First-principles data

At the N12 level, a neutral Rh vacancy in RhPdCuAl (space group F-43m) (32-atom cell, from the pure elements) shows a defect formation enthalpy ΔHf of 1.73 eV.